Computed values

formula, case, theory, "number of displaced atoms remaining (interstitial, off-site or antisite)", N_repl (same-species replacements), distance between the initial and final positions of the primary knock-on atom (PKA) [Å]
diantimony tritelluride (Sb2Te3), "lattice Sb atom given an initial recoil energy, tetradymite, 6 Te neighbours, 140 atoms, 0 K, r2SCAN+rVV10 lattice, kick direction [-0.84 1 -0.16 -0.28], 14° off the nearest bond, impact parameter 0.8 Å at the Te atom 3.1 Å downstream, one simulation after a 10.9 eV kick", r2SCAN molecular dynamics, 1, 0.00, 0.1